Calculated properties

- isolated Co adatom on Co(0001) carrying one O atom per four surface atoms: transition-state theory on r2SCAN+rVV10 (remark: not checked against measurements; the added element's arrangement is assumed; the prefactor is assumed, and may be tenfold off) adatom hop rate per path along the easy diffusion direction at 25 °C 15 s⁻¹, adatom hop rate per path along the easy diffusion direction at 100 °C 4000 s⁻¹, adatom hop rate per path along the easy diffusion direction at 250 °C 2.6e+06 s⁻¹, adatom hop rate per path along the easy diffusion direction at 400 °C 9.9e+07 s⁻¹
- interstitial H near the interface of orthorhombic Hf0.5Zr0.5O2(100) on amorphous SiO2, 1.8 Å into the amorphous SiO2 from interface 1, bonded to 1 O at charge +1, bonded to 1 Si at charge -1: HSE06 (remark: one site in one model; a metastable level; the H stays a proton, with its electrons on the stack's own atoms; this method missed its lab check; includes rebonding) vertical level for charge 0 → -1 above the VBM of orthorhombic Hf0.5Zr0.5O2 5.78 eV, ionic relaxation energy in charge state -1 after a vertical transition from charge state 0 3.44 eV, mass-weighted atomic displacement on charge capture or emission, ΔQ (0/-1) 9.5 amu^½ Å
- amorphous multicomponent oxide with In, Ga and Zn cations in a mole ratio of 1:3:6, O atom (bonded to 4 Zn; 3.96 Å from the defect) at interstitial H (charge -1; as H on metal; nearest metals Zn at 1.7 Å, Ga at 1.9 Å, Zn at 2.1 Å, Ga at 2.4 Å and Zn at 2.9 Å): r2SCAN (remark: not checked against measurements; a learned potential made the glass; usually not the lowest form at this charge; without the cell's charged background, about 0.2 eV higher per unit of positive charge; with the core hole its sign may differ) initial-state ΔBE(O 1s) vs. the O mean in the defect-free film -0.07 eV, change in the atom's initial-state O 1s binding energy on introducing the defect -0.09 eV
- trigonal Ta2N in P-31m, phosphorus trapped by the tantalum vacancy, P next to 5 Ta and 1 N, host N displaced off the lattice sites: r2SCAN net Bader charge of phosphorus -1.36 e, phosphorus atomic volume V from Bader partitioning 18.6 Å3
- RhCl(CO)2 on B-precovered Rh(211) (10.3 B/nm²), 1.07 nm² cell: rev-vdW-DF2 (remark: it may split as it lands) minimum adsorbate–surface Rh–B distance 2.03 Å, shortest bond from adsorbate Rh to surface Rh 2.71 Å, minimum adsorbate–surface C–Rh distance 1.96 Å, minimum adsorbate–surface Cl–Rh distance 2.56 Å, max. Rh-C bond length (adsorbate) 2.08 Å, max. C-O bond length (adsorbate) 1.18 Å
- clean amorphous Al2O3 surface, Al atom (bonded to 3 Cl, and to 2 O of the surface) of intact adsorbed AlCl3, coverage 0.90 per nm²: PBEsol ΔSCF on r2SCAN+rVV10 geometries (remark: not checked against measurements; one small patch, and a learned potential made the glass; partly dissociated, with a bond stretched by over 18%; a bond of the surface opens) ΔBE(Al 2p3/2) vs. gas-phase AlCl3 (reference Al bonded to 3 Cl) -1.55 eV
- O vacancy with added NH near the a-Al2O3/a-InGaZnO4 interface, 6.4 Å into the amorphous InGaZnO4 from interface 1: HSE06 (remark: one site in one model; the passivant doesn't stay bonded at the defect; the defect moves or rebonds away from this site; includes a wider rearrangement of the stack; an unsure charge correction; its depth differs with its charge; this method missed its lab check) thermodynamic transition level ε(+6/+4) relative to the valence band maximum of amorphous InGaZnO4 1.13 eV
- a shorted capacitor of polar (Pca21) Hf0.5Zr0.5O2 (001) between TaC(001) electrodes, 8 cation planes thick, ordered alloy, rock-salt TaC strained to fit the film, abrupt single-domain model, polarization counted from cubic fluorite: PBEsol on r2SCAN+rVV10 geometries (remark: the same calculation in HSE06 missed its lab check; the electrode is strained by up to 5.3%) conduction-band offset from the electrode Fermi level (P away from the interface) 2.53 eV, electron barrier height for polarization directed toward the interface 1.08 eV, hole barrier Φh at the interface with negative bound polarization charge 1.53 eV, Schottky barrier for holes ΦBp (P toward the contact) 2.98 eV
- (101) surface of α-cristobalite SiO2 with 4.9 Q³ silanols/nm², band of the antisymmetric C-H stretch of CH3 bonded to N (the lower in wavenumber of 2 such; 5 modes per cell) at the reacting site after the step La-O-H* + Hf(NMe2)4 → La-O-Hf(NMe2)3* + HNMe2 (earlier: LaCp3 binds at O-H and loses Cp as CpH, then H2O replaces the grafted group's Cp with OH, releasing CpH (twice)), 1.6 nm² cell: PBEsol (remark: such values missed their lab check in r2SCAN+rVV10; another conformer than in r2SCAN+rVV10; other bonds also changed, which the equation doesn't show; the product may have lower forms) harmonic freq. (intensity-weighted avg.) 2901 1/cm
- isolated Zn adatom on single-layer MoTe2, unreacted with the surface: rev-vdW-DF2 (remark: the same calculation in r2SCAN+rVV10 missed its lab check) E_bind vs. free atom (> 0 if bound) 0.15 eV
- monoclinic P21/c Hf0.25Zr0.75O2 with 6.25% cation-site La doping and 1.56% of O sites vacant for charge compensation, stress-free, one quasi-random Zr23Hf7La2O63 cell: LDA (remark: not checked against measurements) ⟨ε∞⟩ 5.21
- anatase TiO2 (I41/amd) with H at 0.781% of the O positions and a dopant density of 4.6 × 10²⁰ /cm³, periodic array of neutral dopants, at the undoped r2SCAN lattice, no spin-orbit coupling: LAK on r2SCAN geometries (remark: the same calculation in HSE06 missed its lab check) calculated energy gap change due to doping, between the band edges of host character 0.044 eV
- gaseous Sb(OEt)3, name: triethoxoantimony: binary-encounter-Bethe (BEB) theory on G0W0 levels//ωB97X-D3(BJ) (remark: not checked against measurements) kiz (Maxwellian, Te = 2 eV) 5.2e-16 m³/s, kiz (Maxwellian, Te = 3 eV) 4.6e-15 m³/s, kiz (Maxwellian, Te = 5 eV) 3.3e-14 m³/s, kiz (Maxwellian, Te = 10 eV) 1.8e-13 m³/s
- a-Ga-Zn-O (cation ratio Ga:Zn = 2:1), O atom (neighbours Ga at 1.98 Å (which has 4 O), Zn at 2.03 Å (4 O), Zn at 2.09 Å (4 O), Zn at 2.09 Å (4 O); 2.44 Å from the defect) at an O vacancy holding two H (charge +1; as H2; the missing O was bonded to 2 Ga and 2 Zn; nearest metals Ga at 2.2 Å, Ga at 2.3 Å, Zn at 2.3 Å, Zn at 2.4 Å and Zn at 3.4 Å): HSE06 on r2SCAN geometries (remark: not checked against measurements; a learned potential made the glass; this form is never the stable one in HSE06) isotropic ¹⁷O hyperfine constant a_iso -59.3 MHz, principal ¹⁷O HFCC (smallest in magnitude) -50.2 MHz, ¹⁷O HFC tensor principal value of intermediate magnitude -50.4 MHz, principal ¹⁷O hyperfine coupling constant of largest magnitude -77.2 MHz
- HfO2 in Pca21, F on O's site next to F on O's site, charge -1, spin 1/2, on the O site with 3 Hf at a mean 2.10 Å and the O site with 4 Hf at a mean 2.18 Å, about C1 symmetry, nucleus: F with 3 Hf at 2.19 to 2.35 Å, 1 F at 2.24 Å and 3 O at 2.40 to 2.47 Å, part of the defect, 5.13 Å from the atom with the most spin: HSE06 (remark: this charge is never the stable one; the electron may be partly the host's own; in a test radical the isotropic part was over 25% off the all-electron value) ¹⁹F isotropic hyperfine interaction A_iso -0.55 MHz, ¹⁹F dipolar hyperfine coupling T (A∥ = A_iso + 2T) -0.75 MHz
- adsorbate-free monoclinic ZrO2(-111), band of the skeletal bend at N bonded to two C and two Zr (mixed with the rock of CH3 bonded to N; the higher in wavenumber of 2 such; one mode per cell) at the reacting site after the step SiMe3(NMe2) → SiMe3* + NMe2*, 1.3 nm² cell: rev-vdW-DF2 (remark: such values missed their lab check in r2SCAN+rVV10; the product may have lower forms) harmonic frequency 522 1/cm
- protonolysis reaction ReF6 + (CH3)2NNH2 → Re(CH3N(CH3)NH)F5 + HF in the gas phase: ωB97M-V//ωB97X-D3(BJ) (remark: this method missed its lab check on activation energies; strong spin-orbit coupling is left out) enthalpy of activation at 298 K (doublet pathway, from separated reactants) -24.4 kJ mol⁻¹
- an As dangling bond (backed by one As, one Ga and one In) near the interface of Al2O3 on As-terminated In0.5Ga0.5As(001), 1.4 Å into the In0.5Ga0.5As from interface 2, the lower As-terminated (001) face of In0.5Ga0.5As against Al2O3, total charge 0, reaction: among the atoms of As-H + HF, a step that breaks As-H, As-H and Al-F and forms As-F and H-H: HSE06 (remark: one path at one site in one model; an end point may not be fully relaxed; not checked against measurements) EIS − [E(neutral passivated site) + E(HF, gas)] -1.45 eV
- GaAs, Mn_Ga defect, charge 0, spin 2, about C3v symmetry, nucleus: As with 3 Ga at 2.43 to 2.44 Å and 1 Mn at 2.50 Å, 2.5 Å from the atom with the most spin, mean of 3 alike: DD-PBE0 on HSE06 geometries (remark: the isotropic part lacks core polarization) A_iso(⁷⁵As) 9.50 MHz, ⁷⁵As anisotropic hyperfine constant b (A∥ = a + 2b) -2.79 MHz
- palladium (111) surface, bare before adsorption, with 1.3 × 10¹⁴ Br atoms/cm² adsorbed, 0.79 nm² cell: r2SCAN+rVV10 (remark: its electronic state is in doubt; r2SCAN+rVV10's magnetism here may be an artefact) number of cleaved back bonds in the supercell 0
- V_O in a-Sn-Zn-O (Sn:Zn = 1:2), mean over 4 sites with 1 Sn + 2 Zn around the O site: HSE06 (remark: a learned potential made the glass; probably too shallow; leaves out levels buried in the valence band; some of its traps are shallow in r2SCAN, and may ionise in a larger cell) filled Kohn-Sham defect level relative to the conduction band minimum, charge 0 -1.35 eV
- carbon-bridged OSG (SiCOH) with bridging CH2:O = 1:3 (model Si32C16O48H32), reaction Si-C + HBr → Si-Br + H-C of one molecule with one Si-C bond, at one 1.87 Å bond picked for a low transition state, with the attacked Si bonded to 2 O and 2 C, and the leaving C to 2 H and 2 Si at angles of 109°, 110° and 111° to the bond: transition-state theory on r2SCAN+rVV10 (remark: not checked against measurements; the glass is a bond-switching model; the highest of 2 saddles; rough, as the saddle's unstable mode wasn't resolved; no tunnelling or back reaction) base-10 logarithm of the ZPE-inclusive rate prefactor in s⁻¹ at 900 °C 12.7
- WC in P-6m2, WC-type structure, in hydrostatic tension: r2SCAN (remark: not checked against measurements; in r2SCAN an instability sets in before the peak) first-peak true stress of the perfect crystal under hydrostatic tensile loading 66.8 GPa, average engineering linear strain at the stress maximum 16 %, ideal-strength-to-triaxial-modulus ratio σid/(3B) 0.055
- gas-phase dissociation Co(CO)(NO)(PMe3)⁻ → Co(CO)(NO)⁻ + PMe3: ωB97M-V//ωB97X-D3(BJ) (remark: not checked against measurements; spin-contaminated) E_diss at 0 K 0.74 eV